Q: What does DFT-PBEsol give for Bi substituting for Sb in PtSbSe [P213] (1 in 16)?
A: The DOS near EF (about ±0.4 eV) is 0.408 states/eV per atom.

Q: What does rVV10 give for a sulfur atom occupying a tellurium lattice site (site 5 of 7) in HfSeTe7Zr3 [No. 6] (on 1 of 14 sublattice sites)?
A: The DOS near EF (about ±0.4 eV) is 0.284 states/eV per atom.

Task: estimate the DFT-HSE06 result for the neutral manganese vacancy in HfMn2Pt9 [No. 123] (24 atoms per supercell).
Answer: DOS near EF (about ±0.4 eV) 0.564 states/eV per atom, electron spin polarization in an energy window around EF 7.81 %, net spin magnetisation per cell 16.15 μ_B and maximum atom-resolved spin moment 4.414 μ_B

Q: What does SCAN+rVV10 give for CoGeMo [No. 62]?
A: The DOS near EF (about ±0.4 eV) is 0.839 states/eV per atom.

Task: estimate the DFT-HSE06 result for InPd3 [No. 221].
Answer: DOS near EF (about ±0.4 eV) 0.516 states/eV per atom

Q: What does DFT-HSE06 give for a tin atom occupying a bismuth lattice site in BiCuSr [No. 187] (on 1 of 8 sublattice sites) (remark: doubtful)?
A: The DOS near EF (about ±0.4 eV) is 0.176 states/eV per atom.

Task: estimate the DFT-r2SCAN result for a neutral titanium-on-gold antisite defect in AgAuTi4 [No. 123] (24 atoms per supercell).
Answer: DOS near EF (about ±0.4 eV) 0.795 states/eV per atom

Task: estimate the mBEEF result for a vanadium atom occupying a tantalum lattice site in TaTi5 [No. 189] (on 1 of 6 sublattice sites).
Answer: DOS near EF (about ±0.4 eV) 1.351 states/eV per atom

Task: estimate the mBEEF result for neutral interstitial hydrogen in Al5RuTaTi [No. 123] (32 atoms per supercell).
Answer: DOS near EF (about ±0.4 eV) 0.580 states/eV per atom

Q: What does HISS give for a silver atom occupying a palladium lattice site in Ni2PdSn [No. 123] (on 1 of 8 sublattice sites) (remark: doubtful: the average over energy may be far from the value at the Fermi level itself, and can even change the other way)?
A: The DOS near EF (about ±0.4 eV) is 0.217 states/eV per atom.

Task: estimate the MS-PBEl result for a tin atom occupying a gallium lattice site in CoGaNbRh [No. 119] (12.5% Sn-doped).
Answer: DOS near EF (about ±0.4 eV) 0.579 states/eV per atom

Q: What does optB88-vdW give for Bi3Se4 [No. 166]?
A: The DOS near EF (about ±0.4 eV) is 0.386 states/eV per atom.